Computed values

We ran r2SCAN+rVV10 on a polar o-phase (Pca21) ZrO2 (111) film with 5 layers of metal ions and vacuum on both sides (P ∥ c, 4 H2O(ads) per face, 46 Å² cell) (remark: not checked against measurements; some molecules are loosely bound and turn easily; sensitive to the arrangement of H; the k-mesh can miss a band edge) and found that its IE of the P⁻ face is 5.78 eV and its χ (P⁻ surface) is 2.51 eV.
When the 6-cation-layer rutile (P42/mnm) TiO2(110) slab in vacuum (unpassivated slab, 2×1 in-plane supercell, 1 Si in place of Ti per 38 Å², dopants in the outermost cation plane) is calculated with one-shot HSE06 on r2SCAN+rVV10 orbitals and geometries (remark: not checked against measurements; the k-mesh can miss a band edge), the ionisation energy I for the face near the dopant sites is 8.38 eV and the ionisation energy of the far face is 8.29 eV.
When a polar o-phase (Pca21) Hf0.5Zr0.5O2 (011) film with 8 layers of metal ions and vacuum on both sides (P along c, Hf and Zr ordered on alternate planes, F⁻ adsorption on the positive side and F-for-O substitution on the negative side, 2 of each per 37 Å²) is calculated with HSE06 on r2SCAN+rVV10 geometries (remark: this method missed its lab check; it may have no barrier to the lower form; only metastable; the k-mesh can miss a band edge), the bulk-referenced IP on the positive side of the polarization is 6.85 eV and the ionisation energy from the bulk band edge (polarisation's negative face) is 6.59 eV.
When an unsupported (-111) nanosheet comprising 6 cationic layers of m-Hf0.5Zr0.5O2 (P21/c) (Hf and Zr in alternate planes, bare, 1 Ba on Hf sites and 1 O vacancy per 44 Å² cell, dopants in the second cation layer) is calculated with one-shot HSE06 on r2SCAN+rVV10 orbitals and geometries (remark: not checked against measurements; the k-mesh can miss a band edge), the ionisation energy I for the face near the dopant sites is 6.96 eV, the ionisation energy of the far face is 7.58 eV, the electron affinity (EA) at the face closest to the dopants is 2.04 eV, the far-side electron affinity is 2.67 eV and the calculated band-gap energy (counting any surface states) is 4.91 eV.
When an unsupported (-111) nanosheet comprising 6 cationic layers of m-HfO2 (P21/c) (2 H2O adsorbed on each surface per 44 Å² cell) is calculated with r2SCAN+rVV10 (remark: not checked against measurements; sensitive to the arrangement of H; the k-mesh can miss a band edge), the ionization energy averaged over both surfaces is 6.50 eV, the EA (average of both surfaces) is 1.89 eV and the calculated band-gap energy (counting any surface states) is 4.61 eV.
We ran one-shot HSE06 on r2SCAN+rVV10 orbitals and geometries on the 6-cation-layer rutile (P42/mnm) SnO2(100) slab in vacuum ((2×1) cell, peroxide-type oxygen coverage of 1 added O per 30 Å² on each side) (remark: this method missed its lab check; the k-mesh can miss a band edge) and found that its ionization energy from the bulk VBM averaged over both surfaces is 10.00 eV.
We ran one-shot HSE06 on r2SCAN+rVV10 orbitals and geometries on a t-Hf0.5Zr0.5O2 (101) slab in vacuum (P42/nmc, 6 cation layers) (indexed on a 3.6 × 3.6 × 5.2 Å cell, Hf and Zr in alternate planes, with 2 H2O taken up on each face, doped with 1 La for Hf and 1 interstitial H per 45 Å² cell, dopants in the outermost cation layer at the face with the higher vacuum level before doping) (remark: not checked against measurements; sensitive to the arrangement of H; the k-mesh can miss a band edge) and found that its vacuum level minus VBM at the face whose vacuum level was higher before doping is 7.10 eV, its ionization potential, face with the lower vacuum level before doping is 7.71 eV, its EA of the face with the higher vacuum level before doping is 0.97 eV, its electron affinity at the face with the lower vacuum level before doping is 1.58 eV and its calculated band-gap energy (counting any surface states) is 6.13 eV.
When a free-standing (001) film of 6 cation layers cut from monoclinic (P21/c) ZrO2 (2×1 cell, bare, doped with 2 Sc for Zr and 1 O vacancy per 54 Å² cell, dopants in the second cation layer) is calculated with one-shot HSE06 on r2SCAN+rVV10 orbitals and geometries (remark: not checked against measurements; includes a move of the O vacancy to the surface; the k-mesh can miss a band edge), the ionisation energy I for the face near the dopant sites is 7.50 eV, the ionisation energy of the far face is 8.85 eV, the electron affinity (EA) at the face closest to the dopants is 2.29 eV, the far-side electron affinity is 3.65 eV and the calculated band-gap energy (counting any surface states) is 5.20 eV.
When a polar o-phase (Pca21) ZrO2 (001) film with 6 layers of metal ions and vacuum on both sides (polar axis c, each 1 by 2 cell of 53 Å² takes up 2 OH⁻ on the positive face and as many H⁺ on the negative, and has 1 O vacancy plus mid-film doping with 2 Sm for Zr) is calculated with r2SCAN+rVV10 (remark: not checked against measurements; the doped film is only metastable; sensitive to the arrangement of H; the k-mesh can miss a band edge; 4f levels left out), the surface ionization energy at the positive end of the polarization is 6.53 eV, the IE of the P⁻ face is 7.03 eV, the electron affinity χ of the positively poled surface is 2.56 eV, the χ (P⁻ surface) is 3.06 eV and the calculated band-gap energy (counting any surface states) is 3.97 eV.
When a free-standing α-Ga2O3(11-20) slab (corundum, R-3c) with 10 cation layers (indices based on a 5.0 × 5.0 × 13.4 Å unit cell, bare surfaces) is calculated with r2SCAN+rVV10 (remark: not checked against measurements; the k-mesh can miss a band edge), the ionization energy averaged over both surfaces is 7.44 eV, the EA (average of both surfaces) is 4.95 eV and the calculated band-gap energy (counting any surface states) is 2.49 eV.
When a polar o-phase (Pca21) HfO2 (010) film with 6 layers of metal ions and vacuum on both sides (polar axis c, 2×1 cell, bare, doped with 2 Y for Hf and 1 O vacancy per 53 Å² cell, dopants in the outermost cation layer at the face with the higher vacuum level before doping) is calculated with one-shot HSE06 on r2SCAN+rVV10 orbitals and geometries (remark: not checked against measurements; the k-mesh can miss a band edge), the vacuum level minus VBM at the face whose vacuum level was higher before doping is 7.12 eV, the ionization potential, face with the lower vacuum level before doping is 8.89 eV, the EA of the face with the higher vacuum level before doping is 2.38 eV, the electron affinity at the face with the lower vacuum level before doping is 4.15 eV and the calculated band-gap energy (counting any surface states) is 4.74 eV.
When a free-standing fluorite (Fm-3m) CeO2(100) slab with 6 cation layers (3 HF adsorbed on each surface per 29 Å² cell) is calculated with one-shot HSE06 on r2SCAN+rVV10 orbitals and geometries (remark: this method missed its lab check; some molecules are loosely bound and turn easily; sensitive to the arrangement of H; the k-mesh can miss a band edge), the ionization energy from the bulk VBM averaged over both surfaces is 8.24 eV.